Simulation summary

Compound, System, Method, Shortest non-bonded adsorbate F to surface Si distance [Å]
"octafluorocyclobutane adsorbed on bare CoSi2(111), ending in a Si-Co-Si trilayer", "coverage 0.91 per nm², intact", r2SCAN+rVV10, 3.47
"octafluorocyclobutane adsorbed on Si(110), with one H on each top Si atom", "non-dissociative adsorption, θ = 0.80 nm⁻²", r2SCAN+rVV10, 3.51